DFT results

Crystal	Space group	Theory	Bulk modulus [GPa]
Sc₂OsNi	No. 123	PET-OMat-S (machine-learned potential)	125